First-principles data

| crystal | space group | system | theory | remark | atomic volume [A^3/atom] |
|---|---|---|---|---|---|
| BaSrTi2O6 | P4mm | +2% biaxial strain in the (110) plane | rigid-ion Morse (force field) | doubtful | 12.8 |
| Ca3Sr | P63/mmc | - | PBEsol | - | 43.5 |